Computed values

Crystal  Space group  System  Theory  Remark  Result  lab value
gas-phase reaction Ba(guan)2 → Ba(guan) + guan  -  guan: N,N'-diisopropyl-2-dimethylamidoguanidinato  a collision-limit estimate on r2SCAN-D4//PBE0-D3(BJ)  not checked against measurements  log₁₀ of the upper-bound high-pressure-limit rate coefficient in s⁻¹ at 200 °C -18.5; log₁₀ of the upper-bound high-pressure-limit rate coefficient in s⁻¹ at 300 °C -11.6; log₁₀ of the upper-bound high-pressure-limit rate coefficient in s⁻¹ at 400 °C -6.8  -
low-density a-InGaZnO4 (ρ = 5.24 g/cm³)  -  O atom (bonded to 1 In, 1 Ga and 1 Zn; 2.76 Å from the defect) at interstitial H (charge -1; as a hydroxyl; nearest metals Zn at 2.5 Å, Ga at 2.5 Å, In at 2.6 Å, In at 2.7 Å and Zn at 3.0 Å)  r2SCAN  not checked against measurements; a learned potential made the glass; metals trap two of the electrons, and in HSE06 such forms are almost never as stable as charge +1; includes a lasting rearrangement of the glass; without the cell's charged background, about 0.2 eV higher per unit of positive charge; with the core hole its sign may differ  O 1s XPS binding energy shift (initial-state approximation) referenced to the mean of all O sites in the defect-free film -0.12 eV; defect-induced initial-state shift in the O 1s binding energy of the same atom -0.23 eV  -
amorphous In-Ga-Zn-O (In:Ga:Zn = 4:1:1)  -  O atom (bonded to 4 In at 2.11 to 2.21 Å), defect-free quenched configuration #1  r2SCAN  such values missed their lab check; a learned potential made the glass  ¹⁷O C_Q -1.53 MHz; quadrupolar asymmetry 0.70  -
amorphous HfO2 surface bearing 6.7 OH groups per nm²  -  reaction C3H9OSi* + H* → C3H10OSi at a full inhibitor layer of methoxytrimethylsilane (bound by SiMe3(OMe) + H* → SiC3H9* + CH4O; 2.5 per nm²), 1.19 nm² of surface per supercell  transition-state theory on HSE06-D3(BJ)//r2SCAN+rVV10  r2SCAN+rVV10 missed its lab check on layers' densities and losses; one patch of a glass that a learned potential made  base-10 logarithm of the per-site net rate in s⁻¹ at 150 °C, assuming no competing reactions -8.2; base-10 logarithm of the per-site net rate in s⁻¹ at 250 °C, assuming no competing reactions -3.1; base-10 logarithm of the per-site net rate in s⁻¹ at 350 °C, assuming no competing reactions 0.2; base-10 logarithm of the per-site net rate in s⁻¹ at 450 °C, assuming no competing reactions 2.7  -
diamond cubic Si  -  substitutional Te dopant paired with a substitutional C dopant, charge +1, C3v symmetry, local vibrational mode: the only one, 2-fold degenerate  HSE06 at r2SCAN's lattice  -  harmonic frequency calculated in the 64-atom host supercell with one k-point 725 1/cm  -
layer of NH2 adsorbed on the silicon/titanium-terminated (131) face of TiSi2 in the C54 structure (indexed with a < b < c)  -  slab area 1.11 × 10⁻¹⁴ cm² per cell  rev-vdW-DF2  the surface itself rearranges; at best metastable in rev-vdW-DF2  work function at a coverage of 14.5 per nm² 2.60 eV; mean atoms-in-molecules (Bader) net charge per adsorbate at 14.5 per square nanometre -0.74 e  -
(0001) face of ruthenium with 25% of its hcp hollows filled by oxygen in a 2×2 superstructure  -  F atom (bonded to Ru of the surface; one of 3 alike) of reacted ClF3 (split into Cl (on Ru) and 3 × F (on Ru)), surface coverage 0.99 nm⁻²  RPBE ΔSCF on r2SCAN+rVV10 geometries  its lab check passed, but had no case like this; other products may be lower  F 1s XPS peak position on a Fermi-referenced binding-energy scale calibrated with one measured line 682.08 eV  -
β-Si3N4(0001) with 6.0 NH2/nm² and 6.0 NH/nm²  -  band of the bend of NH bonded to two Si (the higher in wavenumber of 2 such; 2 modes per cell) at the reacting site before the step N-H* + MoF6 → N-MoF5* + HF, computational cell 1.5 nm² in area  r2SCAN+rVV10  such values missed their lab check in r2SCAN+rVV10  lower end of the band's harmonic frequency range 1210 1/cm; highest harmonic frequency in the band 1226 1/cm; harmonic wavenumber ν̃ probed by a surface-normal electric field 1225 1/cm; ω_harm (E ∥ surface) 1215 1/cm  -
La⁻ formation from gaseous La(OH) by electron attachment with loss of neutral OH  -  -  CCSD(T)//ωB97X-D3(BJ)  not checked against measurements; an atom's spin-orbit lowering may be too small  thermodynamic threshold (T = 0 K) 5.04 eV  -
amorphous In-Ga-Zn-O (In:Ga:Zn = 2:1:2)  -  O atom (bonded to 1 In, 1 Ga and 2 Zn; 3.95 Å from the defect) at an O vacancy holding one H (charge -1; as H on metal; the missing O was bonded to 2 Ga and 1 Zn; nearest metals Zn at 1.7 Å, Ga at 1.8 Å, Ga at 2.6 Å, Zn at 2.9 Å and In at 3.2 Å)  r2SCAN  not checked against measurements; a learned potential made the glass; it may ionize in a larger cell; metals trap two of the electrons, and in HSE06 such forms are almost never as stable as charge +1; includes a lasting rearrangement of the glass; without the cell's charged background, about 0.2 eV higher per unit of positive charge; with the core hole its sign may differ  O 1s XPS binding energy shift (initial-state approximation) referenced to the mean of all O sites in the defect-free film 0.03 eV; defect-induced initial-state shift in the O 1s binding energy of the same atom -0.03 eV  -
gaseous CBr3  -  name: tribromomethyl radical  binary-encounter-Bethe (BEB) theory on Hartree-Fock orbitals with an ωB97M-V threshold  not checked against measurements  Maxwellian electron-impact ionization rate coefficient at Te = 2 eV 4.5e-16 m³/s; Maxwellian electron-impact ionization rate coefficient at Te = 3 eV 3.4e-15 m³/s; Maxwellian electron-impact ionization rate coefficient at Te = 5 eV 2.1e-14 m³/s; Maxwellian electron-impact ionization rate coefficient at Te = 10 eV 1e-13 m³/s  -
CCHCHC* dissociation to CCHCC* + H* at the (0001) surface of cobalt  -  -  RPBE//rev-vdW-DF2  -  intrinsic activation energy of the surface step, from the adsorbed reactant 1.43 eV  -
an O vacancy in amorphous In-Zn oxide (In:Zn = 1:1)  -  162-atom sample no. 2  r2SCAN  a learned potential made the glass; not checked against measurements; the RPA puts such levels lower in energy  EC − ε(+2/0) with each charge state at its lowest-energy site -0.43 eV  -
polar o-phase (Pca21) ZrO2 (100) film with 6 layers of metal ions and vacuum on both sides  -  polar axis c, 1×2 cell, bare, doped with 1 Si for Zr per 51 Å² cell, dopants in the outermost cation layer  LDA on r2SCAN+rVV10 geometries  the same calculation in r2SCAN+rVV10 missed its lab check; includes the doped film's leaving its phase with the dopants in the middle  segregation energy, E(Si at this site) − E(Si at slab center) -0.444 eV per Si  -
AlN(10-10) with coadsorbed NH2 and H, one on each first-layer Al and N atom, respectively  -  C atom (in C2H5Al; bonded to 3 H and C) of the adsorbed product of the step N-H* + N-AlEt2* → (N)2AlEt* + C2H6 (earlier: AlEt3 monomer binds at N-H and loses Et as C2H6), surface coverage 1.08 nm⁻²  r2SCAN ΔSCF on r2SCAN+rVV10 geometries  its lab check passed, but had no case like this; the product may have lower forms  C 1s XPS peak position on a binding-energy scale zeroed at the adsorbate-free surface's vacuum level and calibrated with one measured line 289.10 eV  -
SiHBr* → SiBr* + H* on the Si-terminated (10-11) surface of hexagonal MoSi2  -  -  rev-vdW-DF2  not checked against measurements  ΔrE for separately adsorbed species -0.49 eV  -
a-SiCN:H (39 at.% H, Si36N22C28H54)  -  reaction Si-H + CH3OH → Si-OCH3 + H2 of one molecule with one Si-H bond, H bound to 1 Si is displaced from Si with 2 H and 2 C ligands, at a single representative 1.49 Å bond  r2SCAN on r2SCAN+rVV10 geometries  barely checked against measurements; the glass is a bond-switching model; probably about 0.2 eV too low, to judge by coupled cluster on molecules  transition state energy ETS (referenced to the free gas and pristine glass) 1.65 eV; barrier height from the molecule's lowest-energy configuration adjacent to the bond 1.87 eV  -
cubic GaAs  -  substitutional Cr impurity at the Ga site  r2SCAN with HSE06 band edges  spin-orbit coupling matters here, and is left out; less sure for a partly filled d or f shell; this method missed its lab check  transition level ε(+1/0) measured from the VBM 0.28 eV; donor ionization energy (+1/0) 1.08 eV; acceptor ionization energy (0/−1) 0.81 eV; transition level ε(0/−1) measured down from the CBM 0.54 eV  GaAs (F-43m): defect level above the valence band = 0.4 eV (for Cr, donor, substitutional, absorption photoionization), defect level above the valence band = 0.7 eV (for Cr, 300 K, acceptor), defect level below the conduction band = 0.76 eV (for Cr, deep acceptor)
bare amorphous Al2O3  -  intact adsorbed AlMe2Cl, coverage 0.90 per nm²  r2SCAN on r2SCAN+rVV10 geometries  one small patch, and a learned potential made the glass; at best metastable, as a reacted form is lower  adsorbate-induced vacuum level shift relative to the adsorbate-free surface -0.02 eV  -
missing O atom with H added, near the boundary of amorphous SiO2 on amorphous InGaZnO4 (model 2)  -  at a depth of 0.5 Å in amorphous InGaZnO4 from interface 2  r2SCAN  one site in one model; shallow levels aren't counted; the passivant doesn't stay bonded at the defect; includes a wider rearrangement of the stack  stable charge state at the VBM of amorphous InGaZnO4 3 e; stable charge state with the Fermi level at the conduction band minimum of a-InGaZnO4 1 e  -
solid Ti(C15H27Si)2 (C15H27Si has SMILES Cc1c(C)c([Si](C)(C)C(C)(C)C)[c-](C)c1C)  -  disordered molecular crystal modeled as ordered, space group P21/c, 2 formula units in the primitive cell  rev-vdW-DF2  -  ρ_calc 1.135 g/cc; lattice constant along the unique axis 8.408 Å  -
indium zinc oxide (amorphous, 2 In per 1 Zn)  -  In atom (with a share of the trapped electrons; neighbours O at 2.03, 2.18, 2.18 and 2.39 Å; nearest metal In at 2.83 Å; 1.65 Å from the defect) at an O vacancy (charge 0; the missing O was bonded to 3 In; nearest metals In at 1.6 Å, In at 2.0 Å, In at 2.3 Å, In at 3.6 Å and In at 3.6 Å)  r2SCAN  not checked against measurements; a learned potential made the glass; it may ionize in a larger cell; with the core hole its sign may differ  In 1s XPS binding energy shift (initial-state approximation) referenced to the mean of all In sites in the defect-free film 0.17 eV; defect-induced initial-state shift in the In 1s binding energy of the same atom 0.54 eV  -
Ge (Fd-3m) with Bi on 0.781% of the Ge sites (3.4×10²⁰ cm⁻³)  -  periodic array of neutral dopants, at the undoped r2SCAN lattice, no spin-orbit coupling, conduction band edge taken at L  HSE06 on r2SCAN geometries  not checked against measurements  impurity potential seen by electrons 0.02 eV from EC at a crystal momentum transfer of 0.96 Å⁻¹ (rms matrix element × V_cell) 42 eV Å³  -
polar o-phase (Pca21) Hf0.5Zr0.5O2 (100) film with 6 layers of metal ions and vacuum on both sides  -  polar axis [001], Hf planes alternating with Zr planes, NH-for-O substitution at a coverage of 1 per 26 Å² on each surface  r2SCAN+rVV10  not checked against measurements; sensitive to the arrangement of H; the k-mesh can miss a band edge  electron affinity (EA) based on the bulk conduction band edge, on the face with positive polarisation charge 2.24 eV; electron affinity χ of the negatively poled surface, referenced to the bulk conduction band minimum 2.45 eV  -
isolated slab with 12 metal-atom layers built from bulk P42/nmc ZrO2 in the (100) orientation  -  3.6 x 3.6 x 5.2 Å reference cell for hkl, uncovered surfaces  one-shot HSE06 on r2SCAN+rVV10 orbitals and geometries  not checked against measurements; the k-mesh can miss a band edge  electron affinity from the bulk CBM, averaged over both surfaces 1.15 eV  -
gallium zinc oxide (amorphous, 2 Ga per 1 Zn)  -  O atom (bonded to 3 Ga; 3.62 Å from the defect) at an O vacancy holding one H (charge -1; as H on metal; the missing O was bonded to 2 Ga and 2 Zn; nearest metals Ga at 1.1 Å, Ga at 1.7 Å, Zn at 2.5 Å, Ga at 3.2 Å and Zn at 3.4 Å)  LAK on r2SCAN geometries  such values missed their lab check; a learned potential made the glass; metals trap two of the electrons, and in HSE06 such forms are almost never as stable as charge +1; includes a lasting rearrangement of the glass  ¹⁷O C_Q 5.83 MHz  -
carbon at the coincidence-lattice interface of iridium (111) with the titanium-terminated (111) face of TiN  -  one solute per 1.02 nm² of interface, lattice-matched at 16:13 surface cells with a 13.9° twist, mismatch strain of 0.8% and 0.8% taken up by TiN  RPBE  not checked against measurements; an idealized interface, with no sites tried inside the TiN  segregation energy at the most stable site, relative to an interstitial site in bulk Ir (negative = favorable segregation) -1.99 eV  -
shorted capacitor of polar (Pca21) Hf0.5Zr0.5O2 (001) on W(110) and under Mo(110)  -  8 cation planes thick, ordered alloy, bcc W and bcc Mo strained to fit the film, abrupt single-domain model, polarization counted from cubic fluorite, polarized away from the top interface  LDA on r2SCAN+rVV10 geometries  not checked against measurements; sensitive to the k-mesh  internal electric field along the film normal (positive along the polarization) 1.1 MV/cm  -
tetragonal (P42/nmc) Hf0.5Zr0.5O2 with Ge on 6.25% of the cation sites  -  clamped to the polar phase's (001) plane at 0% biaxial strain, in its own lowest orientation, one quasi-random Hf15Zr15Ge2O64 cell  PBEsol  not checked against measurements; the tetragonal cell is distorted, and is tetragonal only on average  smallest pseudocubic lattice constant 5.014 Å; bpc (apc ≤ bpc ≤ cpc) 5.057 Å; long-axis lattice parameter of the pseudocubic cell 5.267 Å  -
O_i in the interfacial region of SiO2 on Si(110)  -  0.3 Å on the Si side of interface 1, coordinated by 3 Si at charge +2 and by 2 Si at charge 0  HSE06  one site in one model; its depth differs with its charge  M_tot (spin) for charge state +2 0.00 Bohr magnetons; d(O–Si), shortest bond of the O atom, q = +2 1.685 Å; IAO charge of the O atom, charge state +2 -0.81 e  -
Sc3MgRu2  P4/mmm, No. 123  r²SCAN geometry  PBEsol  -  Sharvin conductance per unit area through the (001) plane 0.597 ×10¹⁵ S/m²; Sharvin conductance per unit area through the (100) plane 0.527 ×10¹⁵ S/m²; Sharvin conductance per unit area through the (110) plane 0.596 ×10¹⁵ S/m²; Sharvin conductance per unit area through the (101) plane 0.579 ×10¹⁵ S/m²; Sharvin conductance per unit area through the (111) plane 0.612 ×10¹⁵ S/m²  -
indium gallium oxide (amorphous, 3 In per 1 Ga)  -  O atom (of a hydroxyl; neighbours In at 2.22 Å (which has 6 O), In at 2.26 Å (6 O), In at 2.60 Å (7 O); H at 0.975 Å; 0.97 Å from the defect) at interstitial H (charge +1; as a hydroxyl; nearest metals In at 2.6 Å, In at 2.7 Å, In at 2.8 Å, Ga at 2.9 Å and In at 3.5 Å)  LAK with a full core hole on r2SCAN geometries  such values missed their lab check; a learned potential made the glass  O K-edge XAS onset shift vs. the same atom in the defect-free structure 1.90 eV; shift in the center of gravity of the O K-edge absorption relative to the same atom without the defect 0.83 eV  -